Simulation summary

formula	symmetry	system	functional	remark	result
Mg4InGaSb2N8	Pm	-	PBEsol	doubtful	average high-frequency dielectric constant 5.976; polarization-averaged long-wavelength refractive index 2.445
cubic calcium metagermanate perovskite	-	-	PBEsol	doubtful	average high-frequency dielectric constant 4.426; polarization-averaged long-wavelength refractive index 2.104
MgCdZnO3 (magnesium cadmium zinc oxide)	P-3m1, trigonal	-3% uniaxial strain parallel to [0001]	PBEsol	doubtful	average high-frequency dielectric constant 5.029; polarization-averaged long-wavelength refractive index 2.243
CsRbSr2Bi2 intermetallic	P4mm, tetragonal	-	PBEsol	doubtful	average high-frequency dielectric constant 7.148; orientation-averaged phonon thermal conductivity at 300 K 0.536 W m⁻¹ K⁻¹; κ_L (⊥ c, 300 K) 0.628 W m⁻¹ K⁻¹; lattice contribution to the c-axis thermal conductivity at 300 K 0.352 W m⁻¹ K⁻¹; Tr(κ_L)/3 at 300 K with zero isotopic mass variance 0.537 W m⁻¹ K⁻¹; polarization-averaged long-wavelength refractive index 2.674